Formula, System, Theory, Remark, E_CBM - E(0/-2) [eV]
oxygen interstitial in a-InGaZnO₄, "at a site where it rests at charge 0 as a peroxide ion, with O bonded to Ga at 2.04 Å, Zn at 2.16 Å, In at 2.27 Å, and O bonded to Ga at 2.06 Å, Ga at 2.15 Å, In at 2.42 Å", DFT-HSE06, "a learned potential made the glass; not checked against measurements, and a related check on crystals missed; the RPA puts such levels lower in energy; one site in one model; includes a lasting rearrangement of the glass", 0.99